Computed values

cubic NbRuSb(110)/cubic GeTe(100) interface, fit 2 by r2SCAN+rVV10 -> work per unit area to separate the interface into two free surfaces 1.60 J/m2, shortest nearest-neighbor distance across the interface 2.53 angstrom, dipole-induced potential shift at the interface -0.426 eV